Computed values

Task: estimate the ωB97M-V/SMD//B3LYP-D4 with no outer waters and a literature proton hydration energy result for the solution-phase equilibrium [La(C₃H₂O₄)(H₂O)₈]⁺ ⇄ [La(C₃H₂O₄)(OH)(H₂O)₆] + H⁺ + H₂O (solvent: water) (ligand, in any protonation state: malonate) (remark: this method missed its lab check; the method's mean absolute error on like measurements is 4.1 log units).
Answer: pKa value at 25 °C 10.9 and ΔrG⦵(25 °C) 62.4 kJ/mol